Simulation summary

HISS+SOC run on (110)-oriented TiTe surface [No. 62], film 9.7 angstroms in thickness (remark: doubtful) finished: electron affinity (EA) = 4.0 eV
HSE run on (010)-oriented La6PAs5 surface [No. 12], film 12.9 angstroms in thickness finished: ionisation energy = 3.6 eV
DFT-LDA run on (11-20)-oriented Al5As2Sb3 surface [No. 160], film 4.2 angstroms in thickness finished: ionisation energy = 5.5 eV
PET-OMat-S (machine-learned potential) run on Co6AgIrAl8 [No. 221] finished: atomic volume = 13 Å3/atom
r²SCAN run on Co2Zr3Si4 [No. 12] finished: heat of formation = -0.8 eV atom⁻¹
HSE run on Ta2RuNiSn2 [I-42d] finished: theoretical Eg (direct) = 0.982 eV
GGA-PBEsol run on Zr5RuCo4 [P4/mmm], (110) surface, 6.7 Å film finished: E_vac − EF = 4.0 eV
DFT-LDA run on (001)-oriented NbNi2 surface [No. 139], film 11.7 angstroms in thickness finished: E_vac − EF = 5.4 eV
GGA-PBEsol run on MgSc2SnO6 [No. 164] finished: lowest ω_opt(Γ) (< 0 if imaginary) = 79.28 cm^-1
HSE run on CsMgBr3 [No. 194] finished: theoretical band gap Eg = 5.3 eV
DD-RSH-CAM run on Cd3Zn3SSe5 [No. 156], neutral Se-site vacancy (VSe) (site 2 of 5), 36-atom host supercell (remark: doubtful) finished: theoretical max. energy gap near EF = 1.861 eV
SevenNet-l3i5 (machine-learned potential) run on HfTiZr2Co2Si4 [C222] finished: atomic volume = 16 Å3/atom
r²SCAN run on TiNb2Ga2, (100)-oriented film, thickness ≈ 14 Å, indices referred to the ordered cell, In substituted for the outermost Ga (remark: doubtful) finished: E_vac − EF = 4.1 eV
vdW-DF2 run on RuNi3Si4 [No. 146], neutral Ni-on-Si antisite (NiSi) (next to 5 Ni, 2 Ru and 6 Si), 32-atom host supercell finished: D(E) averaged from about 0.4 eV below to about 0.4 eV above EF = 0.323 states/eV per atom
GAM run on Cs2CaCl2I2 [I4/mmm], (100) surface, 13.5 Å film (remark: doubtful: it includes the strain energy of another functional's geometry) finished: surface energy γ = 0.2 J/m²
r²SCAN run on (11-20)-oriented Na2Nb2Se3S surface [No. 156], film 5.2 angstroms in thickness finished: mean NN distance = 2.579 Å, vertical distance between the film's topmost and bottommost nuclei = 4.174 Å, separation of the closest pair of atoms = 2.370 Å
r²SCAN run on Sc4HfN4 [No. 166] finished: D(E) averaged from about 0.4 eV below to about 0.4 eV above EF = 0.351 states/eV per atom
GGA-PBEsol run on (100)-oriented SrMgSi surface [No. 62], film 7.7 angstroms in thickness finished: surface energy γ = 1.1 J/m²
HSE run on Ge4Sb4S5Te5 [P1], Se substituting for S (site 4 of 5), 1 in 10 (remark: doubtful: the k-points may have missed a band edge, or a crossing of bands) finished: theoretical E_gap (HOMO-LUMO) = 0.073 eV
GGA-PBEsol run on (110)-oriented GaAlSb2 surface [No. 122], film 8.7 angstroms in thickness finished: ionisation energy = 4.7 eV
SOGGA11 run on BeHg6Te7 [R3], Zn substituting for Hg (site 1 of 2), 1 in 12 (remark: doubtful: it includes the strain energy of another functional's geometry) finished: substitutional energy = -0.3 eV
rVV10 run on Sn5S8Se2 [No. 164], As substituting for S (AsS) (site 3 of 4), 1 out of 24 (remark: doubtful) finished: substitutional energy = 1.8 eV
WC run on tetragonal perovskite PbTiO3 finished: theoretical max. energy gap near EF = 1.871 eV, theoretical E_gap (HOMO-LUMO) = 1.871 eV
GGA-PBEsol run on ZrNbMn4 [P-3m1] finished: heat of formation = -0.2 eV atom⁻¹
GGA-PBEsol run on Ir2Ni3Cu3Al8 [No. 99], neutral Ir-site vacancy (VIr) (8-fold site), 32-atom host supercell finished: D(E) averaged from about 0.4 eV below to about 0.4 eV above EF = 0.314 states/eV per atom
OFR2 run on Ca3Ir2B [No. 15] (remark: doubtful: it includes the strain energy of another functional's geometry) finished: heat of formation = -0.5 eV atom⁻¹
BEEF-vdW run on BaMo2F8 [No. 71] (remark: not the ground state; doubtful: it includes the strain energy of another functional's geometry) finished: heat of formation = -2.8 eV atom⁻¹
optPBE-vdW run on Ga3AlNP3 [No. 160], neutral P-site vacancy (VP) (site 3 of 3), 32-atom simulation cell, with respect to the elemental phases (remark: doubtful: it includes the strain energy of another functional's geometry) finished: defect formation enthalpy ΔHf = 2.6 eV
EV93 run on WMoS3Se [No. 8], nanosheet, 2 ML (remark: doubtful) finished: ionisation energy = 5.3 eV
HSE run on CaPtAl [P4/nmm], Hf substituting for Ca, 1 in 8 (remark: doubtful: it includes the strain energy of another functional's geometry) finished: substitutional energy = 0.7 eV
HSE run on MgLi2SiSeS3 [Cm] (remark: doubtful) finished: hole effective mass (harmonic mean over directions) = 1.314 m0
HSEsol run on Pb4Se3Te [Fmmm] finished: theoretical band gap Eg = 0.6 eV